DFT results

At the r²SCAN level, Sr substituting for Na in NaCrF6 (Fm-3m) (1 in 4) (remark: doubtful: the run may have ended in a false, metastable or unconverged electronic or spin state) shows an average DOS within approximately ±0.4 eV of the Fermi level of 0.396 states/eV per atom.